Compound	System	Functional	Remark	Result
Ir(111) with 0.25 ML of O in fcc hollows, (2×2)	band of the skeletal bend at CH bonded to two C and Ru (mixed with the antisymmetric Ru-C stretch of CH bonded to two C and Ru; the 3rd highest in wavenumber of 3 such; 2 modes per cell) at the reacting site after the step Ru(EtCp)2 → C14H17Ru* + H* (Ru(EtCp)2 dissociates at a C-H bond of an ethyl's CH3), 1.0 nm² cell	r2SCAN+rVV10	such values missed their lab check in r2SCAN+rVV10; the product may have lower forms	intensity-weighted band centre (harmonic) 596 1/cm; harmonic frequency of the deuterated isotopologue (D replacing H) 526 1/cm
amorphous InGaZnO4 slab bearing 6.9 OH per square nanometer of surface	band of the bend of OH bonded to two Ga (one mode per cell) at the reacting site after the step O-GaMe2* + H2O → O-GaMe(OH)* + CH4 (earlier: GaMe3 binds at O-H and loses Me as CH4), 1.2 nm² cell	PBEsol	such values missed their lab check in r2SCAN+rVV10; one small patch, and a learned potential made the glass; the product may have lower forms	harm. freq. 892 1/cm
low-cristobalite SiO2(101) (single-silanol coverage: 4.9 nm⁻²)	band of the Si-O stretch of OH bonded to Ru and Si (mixed with the C-C stretch of CH2 bonded to two C; 2 modes per cell) at the reacting site after the step Ru(chd)(CO)3 → Ru(chd)(CO)2* + CO (chd = 1,3-cyclohexadiene), 1.6 nm² cell	rev-vdW-DF2	such values missed their lab check in r2SCAN+rVV10; the product may have lower forms	intensity-weighted band centre (harmonic) 860 1/cm
adsorbate-free Mo(110)	band of the Ti-Cl stretch of Cl bonded to Mo and Ti (one mode per cell) at the reacting site after the step TiCl2* → TiCl* + Cl* (earlier: TiCl4 dissociates at its bond to Cl, then the fragment gives Cl to the face), 1.1 nm² cell	rev-vdW-DF2	such values missed their lab check in r2SCAN+rVV10; the product may have lower forms	harm. freq. 324 1/cm